CuAl8 (I4/mmm, tetragonal), biaxial ε∥ = +2%, (001) plane / PBEsol / calculated band gap 0.0 eV
MnPd2Ni6 (C2/m, monoclinic) / PET-OMat-S (machine-learned potential) / formation energy from the elements 0.0 eV atom⁻¹